Q: What does PBEsol ΔSCF on r²SCAN+rVV10 geometries give for a Sb atom (in ClSb; bonded to Cl, and to 2 O of the surface) of the adsorbed product of the step O-H* + O-SbCl2* → (O)2SbCl* + HCl (earlier: SbCl3 binds at O-H and loses Cl as HCl) on a-SiO2 (4.1 OH/nm²) (adsorption density 0.69 nm⁻²) (remark: its lab check passed, but had no case like this; one small patch, and a learned potential made the glass; the surface is metastable, as it has a lower form; its calibration, in a metal, may not carry over; the product may have lower forms; less sure, as electrons probably drifted into a level that the hole pulls down)?
A: The Sb 3d5/2 BE (vs. E_vac of the adsorbate-free surface, one-point calibration to experiment) is 536.86 eV.